Calculated properties

Crystal  Space group  Method  Hole effective density of states (Nv) at 300 K [cm⁻³]  Energy separation to the next valence band of the same spin [eV]  Energy distance to the opposite-spin VBM [eV]
KFeCr2O7(O2)  P2_1/m  r2SCAN+U  2.9e+20  0.67  0.23
Fr2LiMoF6  Fm-3m  r2SCAN+U  3e+21  0.00  2.47